DFT results

Task: estimate the r2SCAN meta-GGA result for NiRuSi2Ta2 (R3m).
Answer: a 4.077 Å, cell parameter along the c axis 19.95 Å, ρ 10.02 g/cm3, average nearest-neighbor distance 2.473 Å and closest atom–atom distance 2.448 Å

Task: estimate the DFT (PBEsol) result for Ni_Co in CoRh2W (Amm2) (substitution level 1/8).
Answer: a 4.238 Å, lattice parameter b 5.365 Å, cell parameter along the c axis 9.217 Å, average distance from the dopant site to its 12 nearest neighbors 2.647 Å and lattice volume change on a per-atom basis 0.100 %